Calculated properties

We ran GFN1-xTB (tight binding) on In3Al2P5 (space group R3m, no. 160) (+2.4% biaxial strain parallel to (0001), zero out-of-plane strain) and found that its energy difference ΔE with respect to the unstrained lattice is 13.00 meV/atom and its direction-averaged in-plane stress σip (positive for tension) is 3.394 GPa. We ran LDA on ReIrCu2N6 (space group R-3, no. 148) (under 8 GPa) and found that its volume is 10 Å3/atom. When Pt3NiO4 (space group R-3, no. 148) is calculated with PBE+U, the ΔHf is -0.7 eV per atom. We ran r²SCAN+rVV10 on NaAgSe (space group P4/nmm) and found that its second-order elastic constant C13 is 30.38 GPa, its second-order elastic constant C33 is 71.81 GPa, its second-order elastic constant C44 is 17.93 GPa, its Poisson's ratio (Voigt–Reuss–Hill average) is 0.298, its longitudinal sound velocity vl (polycrystalline) is 3.577 km/s and its S-wave velocity of the polycrystalline material is 1.918 km/s.